Simulation summary

Within r2SCAN+rVV10, Ge$_\text{Sb}$ in rhombohedral Sb$_{2}$Te$_{3}$ [R-3m, No. 166] is found to have a Q$_{Bader}$(Ge), q = -1 of 0.42 e.
Within LC-ωPBE, Ge_2O≡Ge dangling bond near the Ge(001)/Al$_{2}$O$_{3}$ interface (0.3 Å into the Ge from interface 2, the lower (001) face of Ge against Al2O3, total charge 0, reaction: Ge• + HF → Ge-F + H) (remark: one path at one site in one model; the released atom ends up bonded, not free; the start is hardly a minimum; not checked against measurements) is found to have an E$_{a}$ (forward) of 0.05 eV and a reaction energy of -0.07 eV.
antipolar orthorhombic (Pbca) HfO$_{2}$ co-doped with 12.5 cat.% La and 6.25 cat.% Mo (relaxed lattice parameters and positions (zero stress), one Hf$_{26}$La$_{4}$Mo$_{2}$O$_{64}$ SQS, no configurational averaging) was studied in r2SCAN+rVV10 (remark: not checked against measurements), where its energy difference from the polar Pca2_1 phase, E − E(Pca2_1) equals 0.4 meV per formula unit.
Within r2SCAN with semicore states, an O atom (bonded to 3 In and 1 Zn at 1.96 to 2.25 Å) in amorphous In-Ga-Zn oxide (In:Ga:Zn = 10:1:1) (defect-free, quenched sample 2) (remark: such values missed their lab check; a learned potential made the glass) is found to have a nuclear quadrupole coupling constant C_Q of ¹⁷O of 2.48 MHz.
Within RPBE, adsorbed H$_{2}$O$_{2}$ on bare Co(0001) (molecular adsorption, coverage 1.19 nm⁻²) (remark: at best metastable, as a reacted form is lower in r2SCAN+rVV10) is found to have a shortest interfacial O-Co bond, adsorbate O to substrate Co of 2.27 Å.
Within PBE0-D3(BJ), the gas-phase reaction InMe2(OiPr) + NH3 → InMe(NH2)(OiPr) + CH4 is found to have an absolute value of the TS imaginary frequency of 1535 1/cm, a breaking N-H bond length in the transition state of 1.331 Å, a breaking In-C bond length in the transition state of 2.462 Å, an interatomic distance between carbon and hydrogen in the transition state, for the bond that forms of 1.420 Å and an interatomic distance between indium and nitrogen in the transition state, for the bond that forms of 2.169 Å.
wurtzite-type Al$_{0.75}$Sc$_{0.25}$N with magnesium substituted on 8.33% and zirconium on 8.33% of the cation sites (relaxed lattice parameters and positions (zero stress), one Al$_{28}$Sc$_{12}$Zr$_{4}$Mg$_{4}$N$_{48}$ SQS, no configurational averaging) was studied in r2SCAN+rVV10 (remark: this method missed its lab check), where its high-frequency dielectric constant perpendicular to the c axis equals 5.12 and its ε$_{∞}$,∥ equals 5.40.
Within DFT (PBEsol), CaTiO$_{3}$ with the perovskite structure ((001) layer, -1% equibiaxial strain, Pm space group, pc axes a ≤ b) (remark: not checked against measurements; functionals disagree on whether it's polar; the cell is polar, so this may be a frozen ferroelectric's response) is found to have a polarization P from ionic displacements and formal charges of 9.4 μC/cm2.
Within scalar-relativistic LDA, an isolated neutral He–Pt atom pair (lowest-energy state found, with respect to the isolated atoms) (remark: not checked against measurements; lacks spin-orbit coupling, which matters here) is found to have an interaction energy at a separation of 1.2 Å of 3.772 eV, an interaction energy at a separation of 1.3 Å of 1.641 eV, an interaction energy at a separation of 1.4 Å of 0.525 eV, an interaction energy at a separation of 1.5 Å of -0.006 eV, an interaction energy at a separation of 1.6 Å of -0.210 eV and an interaction energy at a separation of 1.8 Å of -0.189 eV.
Within harmonic transition-state theory on optB88-vdW//rev-vdW-DF2, the bond-breaking step that turns adsorbed N(CH$_{3}$)$_{2}$ into adsorbed CH$_{3}$NCH$_{2}$ plus hydrogen adatom on Ni/Si-terminated NiSi(111) (remark: the same calculation in rev-vdW-DF2 missed its lab check on barriers) is found to have a log10(k$_{1}$/s⁻¹), forward step, T = 200 °C of 3.4, a log10(k$_{1}$/s⁻¹), forward step, T = 300 °C of 4.9, a log10(k$_{1}$/s⁻¹), forward step, T = 400 °C of 6.0 and a log10 of the reverse rate coefficient in s⁻¹ per surface site at 300 °C, for unit coverages of the reacting species of 1.1.
interstitial H in amorphous In-Ga-Zn oxide (In:Ga:Zn = 1:3:6) (mean over sites) was studied in DD-PBE0 (remark: a learned potential made the glass; not checked against measurements; some of its traps are shallow in r2SCAN, and may ionise in a larger cell), where its energy of a hydroxyl with two nearby trapped electrons relative to the hydride in charge state -1 equals -0.24 eV.
Within r2SCAN meta-GGA, a Zn atom (bonded to 4 O; 3.13 Å from the defect) at interstitial H (charge -1; as a hydroxyl; nearest metals Ga at 2.4 Å, In at 2.6 Å, Ga at 2.6 Å, In at 3.0 Å and Zn at 3.1 Å) in amorphous In-Ga-Zn oxide (In:Ga:Zn = 2:3:1) (remark: such values missed their lab check; a learned potential made the glass; metals trap two of the electrons, and in HSE06 such forms are almost never as stable as charge +1) is found to have an electric quadrupole interaction constant C_Q(⁶⁷Zn) of 12.8 MHz and an asymmetry η$_{Q}$ of the quadrupole coupling tensor of 0.83.
O$_\text{i}$ migration in Cu [Fm-3m, No. 225] was studied in r2SCAN+rVV10 on rescaled r2SCAN geometries (remark: the same calculation in r2SCAN missed its lab check on diffusivities), where its 3D migration energy barrier E$_{m}$ without zero-point correction equals 0.63 eV and its ZPE-corrected 3D migration barrier (ZPE from r2SCAN) equals 0.62 eV.
One HCl molecule in porous OSG low-k dielectric (SiCOH) with Si:CH3 = 3:2 (represented by Si$_{27}$C$_{18}$O$_{45}$H$_{54}$) (at the bottleneck of one simulation cell, centered 2.37 Å from the nearest atom of the unperturbed glass, shortest guest–host contact H···H 2.27 Å) was studied in r2SCAN on r2SCAN+rVV10 geometries (remark: not checked against measurements; the glass is a bond-switching model; a lower path may be missing), where its E$_{TS}$ − E$_{gas}$ for permeation (TS: highest point of the easiest path through the glass, gas: free-gas reference state) equals -0.08 eV and its activation energy for diffusion, from the most stable site to the top of the easiest path through the glass equals 0.21 eV.
An ordered monolayer of the phosphonic acid C11H26NO3P (R-PO(OH)2 → RPO3H* + ½ H2, R = 11-aminoundecyl) on clean Ru(0001) single-crystal surface (coverage 3.17 molecules nm⁻², 1 per surface cell) was studied in optB88-vdW on rev-vdW-DF2 geometries (remark: this kind of calculation missed its lab check; such changes were mostly too negative; noisy by about 0.05 eV), where its ΔWF upon coating equals -2.59 eV.
Within rev-vdW-DF2, the formation of Hacac* and Ni(acac)* from Ni(acac)2* and H* on Ni(111) (Hacac: acetylacetone (enol), acac: acetylacetonate) (remark: this method puts whole depositions too far uphill) is found to have a reaction energy with each species adsorbed separately of 0.78 eV.
Within DFT (PBEsol), polar orthorhombic (Pca21) ZrO2 with Se on 6.25% of the anion sites (zero external stress, Zr$_{32}$O$_{60}$Se$_{4}$ periodic cell, one domain, index 1 for the long axis and 3 for the polar axis, pointing along P relative to fluorite) (remark: not checked against measurements) is found to have an e$_{33}$ of -2.01 C m⁻², an e$_{31}$ of -1.31 C m⁻², an e$_{32}$ of -1.19 C m⁻², an e$_{15}$ of -0.16 C m⁻² and an e$_{24}$ of 0.30 C m⁻².
An O atom (bonded to 1 In, 1 Ga and 2 Zn; 2.93 Å from the defect) at an O vacancy holding one H (charge +1; as H on metal; the missing O was bonded to 1 In and 2 Zn; nearest metals Zn at 1.8 Å, In at 2.0 Å, Zn at 3.0 Å, Zn at 3.1 Å and Ga at 3.1 Å) in non-crystalline In–Ga–Zn oxide with [In]:[Ga]:[Zn] = 1:1:4 was studied in HSE06 on r2SCAN geometries (remark: such values missed their lab check; a learned potential made the glass; the sign means little, as η is near 1), where its nuclear quadrupole coupling constant C_Q of ¹⁷O equals -3.54 MHz.
Within ωB97X-D3(BJ), gaseous Ni(CO)2(py)⁺ (doublet, cation of: dicarbonyl(pyridine)nickel) is found to have a ZPE correction of 2.913 eV.
Within RPBE-D3//r2SCAN+rVV10, Hf(NMe2)4 adsorbed on GaN(0001), with OH on three in four of the top Ga atoms and H2O on the rest (coverage 0.95 per nm², reacted: split into HfC6H19N3 (with H from the surface, on O) and C2H7N (with H from the surface, unbound), 1 Hf-N bond opened) (remark: not checked against measurements; the slab has an unscreened polarization field; the surface is metastable, as it has a lower form; other products may be lower) is found to have an adsorption energy of the reacted state relative to the gas-phase molecule (negative if exothermic) of -3.06 eV.
Within optB88-vdW//rev-vdW-DF2, F atom transfer from adsorbed CH$_{3}$F to the Si-terminated Mo$_{3}$Si(110) surface, leaving CH$_{3}$* (remark: not checked against measurements) is found to have a reaction energy with each species adsorbed separately of -1.86 eV.
Within HSE06-D3(BJ) on r2SCAN+rVV10 geometries, 3L MoSe$_{2}$/WSe$_{2}$/MoSe$_{2}$ (AbA BcB CbC, bottom → top) (sites labeled bottom to top, uppercase for anions and lowercase for cations, strained to the same lattice parameter) (remark: not checked against measurements) is found to have a change in electrostatic potential from the bottom vacuum to the top vacuum of -45.6 mV and a 2D sheet polarization normal to the plane (positive toward the top) of -0.404 pC/m.
Within r2SCAN meta-GGA, an In atom (bonded to 5 O; 2.69 Å from the defect) at interstitial H (charge +1; as a hydroxyl; nearest metals Zn at 2.2 Å, Ga at 2.4 Å, Zn at 2.6 Å, Zn at 2.7 Å and In at 2.7 Å) in amorphous InGaZnO$_{4}$ quenched at 270 K/ps (remark: not checked against measurements; a learned potential made the glass; without the cell's charged background, about 0.2 eV higher per unit of positive charge; with the core hole its sign may differ) is found to have a ΔE$_{B}$(In 1s, initial state) with respect to the pristine-film In average of 0.49 eV and an initial-state In 1s core-level binding energy shift relative to the same atom in the defect-free structure of 0.43 eV.
Within a collision-limit estimate on CCSD(T)//PBE0-D3(BJ), the gas-phase reaction Sn(NEtMe)2 → Sn(NEtMe) + NEtMe (remark: not checked against measurements) is found to have an upper bound on log10(k∞/s⁻¹) at 200 °C of -7.4, an upper bound on log10(k∞/s⁻¹) at 300 °C of -2.5 and an upper bound on log10(k∞/s⁻¹) at 400 °C of 0.9.